Task: estimate the r2SCAN-D4//ωB97X-D3(BJ) result for dissociative ionization of gas-phase SiHBrI$_{2}$ by electron impact to give SiHI$_{2}$⁺ + Br + 2e⁻ (remark: not checked against measurements).
Answer: thermodynamic threshold energy at 0 K 11.13 eV

Q: What does B2GP-PLYP-D3(BJ)//ωB97X-D3(BJ) give for dissociative ionization of gaseous RuClBr$_{3}$ into RuBr$_{3}$ + Cl⁺ + 2 e⁻ by electron impact (remark: not checked against measurements)?
A: The thermodynamic threshold energy at 0 K is 15.71 eV.

Q: What does B2GP-PLYP-D3(BJ)//ωB97X-D3(BJ) give for dissociative ionization of gas-phase MnO$_{2}$Cl by electron impact to give MnO$_{2}$⁺ + Cl + 2e⁻ (remark: not checked against measurements; the double hybrid and the other functionals disagree; a ground state's spin is unsure; spin-contaminated; an electronic state is unsure)?
A: The thermodynamic threshold energy at 0 K is 15.39 eV.

Q: What does r2SCAN-D4//ωB97X-D3(BJ) give for the gas-phase ion-pair formation e⁻ + Rh(Me-amd)(C2H4)2 → Rh(Me-amd)(C2H4)⁻ + C2H4⁺ + e⁻ (Me-amd: N,N'-dimethylacetamidinato) (remark: not checked against measurements)?
A: The thermodynamic threshold energy at 0 K is 11.22 eV.

Q: What does PBE0-D3(BJ)//ωB97X-D3(BJ) give for the VCl$_{2}$⁻ + O dissociation channel of electron attachment to an isolated VOCl$_{2}$ molecule (remark: not checked against measurements)?
A: The thermodynamic threshold energy at 0 K is 3.89 eV.

Task: estimate the ωB97M-V//ωB97X-D3(BJ) result for the gas-phase dissociative electron attachment e⁻ + Ni(OH)(acac) → Ni(acac) + OH⁻ (acac: acetylacetonato) (remark: not checked against measurements).
Answer: thermodynamic threshold energy at 0 K 1.83 eV

Task: estimate the r2SCAN-D4//ωB97X-D3(BJ) result for the gas-phase ion-pair formation e⁻ + Hmmp → CH3OCH2C(CH3)2⁺ + OH⁻ + e⁻ (parent molecule: 1-methoxy-2-methyl-2-propanol) (remark: not checked against measurements).
Answer: thermodynamic threshold energy at 0 K 8.83 eV

Q: What does ωB97M-V//ωB97X-D3(BJ) give for loss of neutral NH$_{3}$ on electron ionization of gas-phase Cu(NH$_{3}$) to leave Cu⁺ and 2 free electrons (remark: not checked against measurements)?
A: The thermodynamic threshold energy at 0 K is 8.21 eV.

Task: estimate the PBE0-D3(BJ)//ωB97X-D3(BJ) result for the dipolar dissociation (DD) channel e⁻ + IrO$_{2}$ → O⁻ + [IrO]⁺ + e⁻ (gas phase) (remark: not checked against measurements; includes a large, rough spin-orbit shift).
Answer: thermodynamic threshold energy at 0 K 13.19 eV

Q: What does CCSD(T)//ωB97X-D3(BJ) give for the dipolar dissociation (DD) channel e⁻ + GeCl$_{3}$(NH$_{2}$) → Cl⁻ + [GeCl$_{2}$(NH$_{2}$)]⁺ + e⁻ (gas phase) (remark: not checked against measurements)?
A: The thermodynamic threshold energy at 0 K is 8.01 eV.

Q: What does PBE0-D3(BJ)//ωB97X-D3(BJ) give for the electron-attachment-induced cleavage of vapor-phase SnOBr into neutral SnBr and the atomic oxygen anion (remark: not checked against measurements)?
A: The thermodynamic threshold energy at 0 K is 1.97 eV.

Q: What does PBE0-D3(BJ)//ωB97X-D3(BJ) give for the gas-phase ion-pair formation e⁻ + Mo(NtBu)Br2 → MoBr2⁻ + NtBu⁺ (rearranged) + e⁻ (remark: not checked against measurements)?
A: The thermodynamic threshold energy at 0 K is 8.12 eV.

Q: What does B2GP-PLYP-D3(BJ)//ωB97X-D3(BJ) give for the gas-phase dissociative electron attachment e⁻ + aniline → Ph⁻ + NH2 (remark: not checked against measurements)?
A: The thermodynamic threshold energy at 0 K is 3.35 eV.

Q: What does B2GP-PLYP-D3(BJ)//ωB97X-D3(BJ) give for the electron-attachment-induced cleavage of vapor-phase RuO$_{2}$Br into neutral RuOBr and the atomic oxygen anion (remark: not checked against measurements; a ground state's spin is unsure)?
A: The thermodynamic threshold energy at 0 K is 4.08 eV.

Task: estimate the CCSD(T)//ωB97X-D3(BJ) result for the gas-phase dissociative ionization e⁻ + FeF(CO)2 → Fe(CO)2⁺ + F + 2 e⁻ (remark: not checked against measurements; a ground state's spin is unsure; spin-contaminated).
Answer: thermodynamic threshold energy at 0 K 11.54 eV

Q: What does CCSD(T)//ωB97X-D3(BJ) give for the gas-phase reaction e + CdO → O⁺ + Cd + 2e (remark: not checked against measurements; the neutral has a lower form)?
A: The thermodynamic threshold energy at 0 K is 14.12 eV.